First-principles data

Within PET-MAD-S 1.6+D3(BJ) (machine-learned potential), a sheet of In2Ga2Se3Te (Pm) (1 layer) is found to have a formation energy per atom of -0.53 eV per atom.

As measured, GeO2 (phase not stated) has a formation enthalpy of -580 kJ/mol (298 K). Within DFT (PBE), beta-quartz GeO2 (P6222) is found to have a formation energy per atom of -1.48 eV per atom.

When TiSi2 (Fddd) is measured, the formation enthalpy is -42.9 kcal/mol (298 K). Within DFT (PBEsol), C54 TiSi2 (Fddd) (remark: doubtful: it includes the strain energy of another functional's geometry) is found to have a formation energy per atom of -0.68 eV per atom.

BiSbSe3 (R3m) was studied in r²SCAN+D3(BJ) (remark: doubtful: it includes the strain energy of another functional's geometry), where its formation energy per atom equals -0.35 eV per atom.

NbRu2Al (#123) was studied in PET-MAD-S 1.6 (machine-learned potential), where its formation energy per atom equals -0.63 eV per atom.

Within DFT (LDA), TiSnS4 (Imma) is found to have a formation energy per atom of -0.93 eV per atom.

TiCu2 (Cmcm) was studied in DFT (LDA), where its formation energy per atom equals -0.14 eV per atom.

Ga4TeSeS2 (Cm) was studied in DFT (LDA) (remark: doubtful: it includes the strain energy of another functional's geometry), where its formation energy per atom equals -0.54 eV per atom.

Measurements on LiNbO3 (R3c) find a formation enthalpy of -1365.2 kJ/mol (hexagonal, 298 K). ferroelectric LiNbO3 (R3c) was studied in DFT (PBE) (remark: doubtful: it includes the strain energy of another functional's geometry), where its formation energy per atom equals -2.61 eV per atom.

KRbWCl6 (#216) was studied in MS2 (remark: doubtful: it includes the strain energy of another functional's geometry), where its formation energy per atom equals -1.41 eV per atom.

Ga2AsN (#8) was studied in PET-MAD-S 1.6 (machine-learned potential), where its formation energy per atom equals -0.33 eV per atom.

half-Heusler TaFeSb was studied in DFT (PBEsol), where its formation energy per atom equals -0.36 eV per atom.

Within PBE+D3(BJ), a 2D form of WMo2ReS8 (#6) (1 monolayer) is found to have a formation energy per atom of -0.75 eV per atom.

Within WC, PdNi3Ge2Si2 (Pm) (remark: doubtful: it includes the strain energy of another functional's geometry) is found to have a formation energy per atom of -0.45 eV per atom.

Within AM05, tetragonal GeAs (remark: doubtful: it includes the strain energy of another functional's geometry) is found to have a formation energy per atom of 0.03 eV per atom.

Measurements on HfC (Fm-3m) find a formation enthalpy of -225.9 kJ/mol (cubic, 298 K). rock-salt HfC (#225) was studied in DFT (PBE) (remark: doubtful: it includes the strain energy of another functional's geometry), where its formation energy per atom equals -0.97 eV per atom.

In experiments on GeSe (Pnma), the formation enthalpy is -50.3 kJ/mol (298.15 K). Within PET-OMAD-S (machine-learned potential), alpha-GeSe (Pnma) (remark: doubtful: it includes the strain energy of another functional's geometry) is found to have a formation energy per atom of -0.23 eV per atom.

Within DFT (PBE), Na2BiSbSe4 (#74) is found to have a formation energy per atom of -0.68 eV per atom.

Mg6Sb3As (#166) was studied in DFT (PBE) (remark: doubtful: it includes the strain energy of another functional's geometry), where its formation energy per atom equals -0.27 eV per atom.

Within DFT (r2SCAN), double perovskite K2AgSbCl6 (remark: doubtful: it includes the strain energy of another functional's geometry) is found to have a formation energy per atom of -1.40 eV per atom.

Within PBE+D3(BJ), a 2D form of ZrSnTe4 (#10) (1 monolayer) is found to have a formation energy per atom of -0.33 eV per atom.

Within DFT (LDA), a sheet of claudetite (As2O3) (P21/c) (1 layer) (remark: doubtful: it includes the strain energy of another functional's geometry) is found to have a formation energy per atom of -1.20 eV per atom.

Mo4Ag (#69) was studied in DFT (PBE), where its formation energy per atom equals 0.19 eV per atom.

Within PET-OMAD-S (machine-learned potential), NbWGe2Si2 (#8) is found to have a formation energy per atom of -0.34 eV per atom.

Within MACE-MPA-0 (machine-learned potential), Hf2Te3Se (#156) (remark: doubtful: it includes the strain energy of another functional's geometry) is found to have a formation energy per atom of -0.95 eV per atom.

Within DFT (PBE), Ag10P2S8ICl3 (#8) is found to have a formation energy per atom of -0.27 eV per atom.

Within PBE+D3(BJ), LaY3O4I4 (I4mm) is found to have a formation energy per atom of -2.96 eV per atom.

Within MACE-MPA-0 (machine-learned potential), Sn3Ge3P5N3 (P-6) (remark: doubtful: it relaxed to a cell whose proportions differ from the given one's by over 8%) is found to have a formation energy per atom of 0.29 eV per atom.

Within PBE+D3, La2AgCuSi2 (#187) (remark: doubtful: it includes the strain energy of another functional's geometry) is found to have a formation energy per atom of -0.56 eV per atom.

Ga5N2PSb2 (Cm) was studied in DFT (PBE), where its formation energy per atom equals -0.04 eV per atom.

Within DFT (PBE), CoPtAl2 (Pmc21) (remark: doubtful: it includes the strain energy of another functional's geometry) is found to have a formation energy per atom of -0.57 eV per atom.

Within DFT (PBEsol), thortveitite-type Cd2As2O7 (#12) is found to have a formation energy per atom of -1.28 eV per atom.